{"formula": "monoclinic PdNiLa3", "sg": "C2/m, No. 12", "case": "(100) surface, outermost layer La, subsurface Pd", "xc": "r2SCAN meta-GGA", "isotropic part of the surface stress tensor (positive for tension) [N/m]": 0.3}